r²SCAN on HSE06 geometries predicts that a Be substitutional on Si (Be_Si) in α-quartz silicon(IV) oxide in P3_221 (charge -1, spin 1/2, about C1 symmetry, nucleus: Be with 4 O at 1.55 to 1.65 Å, part of the defect, 1.65 Å from the atom with the most spin) has an isotropic part of the beryllium-9 hyperfine coupling tensor of 4.01 MHz, a ⁹Be anisotropic hyperfine parameter b (A∥ = a + 2b) of 0.93 MHz, a ⁹Be quadrupole coupling constant of 0.83 MHz and a local spin population from Voronoi analysis of -0.011 electrons.
PBEsol on HSE06 geometries gives substitutional Be (Be_Si) in diamond cubic elemental silicon (charge -1, spin 1/2, about C3v symmetry, nucleus: Be with 4 Si at 2.20 to 2.37 Å, part of the defect, 2.37 Å from the atom with the most spin) (remark: probably depends on the cell's size) an isotropic part of the beryllium-9 hyperfine coupling tensor of -1.51 MHz, a ⁹Be anisotropic hyperfine parameter b (A∥ = a + 2b) of -1.00 MHz, a ⁹Be quadrupole coupling constant of 0.59 MHz and a local spin population from Voronoi analysis of 0.073 electrons.